Simulation summary

formula	system	theory	remark	result
a free-standing (110) film of 8 cation layers cut from monoclinic (P21/c) Hf0.5Zr0.5O2	Hf and Zr in alternate planes, with 1 × (O replaced by NH) on each face per 38 Å² cell	one-shot HSE06 on r²SCAN+rVV10 orbitals and geometries	not checked against measurements; sensitive to the arrangement of H; the k-mesh can miss a band edge	electron affinity (from the bulk band edge, face with the higher vacuum level) 1.11 eV; electron affinity (from the bulk band edge, face with the lower vacuum level) 1.06 eV
t-ZrO2 (110) slab in vacuum (P42/nmc, 12 cation layers)	hkl relative to a 3.6 Å × 3.6 Å × 5.2 Å cell, unpassivated	r²SCAN+rVV10	not checked against measurements; it may have no barrier to the lower form; only metastable; the k-mesh can miss a band edge	electron affinity (from the bulk band edge, mean of both faces) 3.46 eV
M-phase (P21/c) HfO2 (-101) film with 5 layers of metal ions and vacuum on both sides	unpassivated	one-shot HSE06 on r²SCAN+rVV10 orbitals and geometries	not checked against measurements; the k-mesh can miss a band edge	electron affinity (from the bulk band edge, mean of both faces) 2.12 eV
freestanding (001)-oriented rutile TiO2 (P42/mnm) film 9 cation layers thick	unpassivated	one-shot HSE06 on r²SCAN+rVV10 orbitals and geometries	not checked against measurements; one-shot gaps come out too wide in this compound; the k-mesh can miss a band edge	electron affinity (from the bulk band edge, mean of both faces) 2.74 eV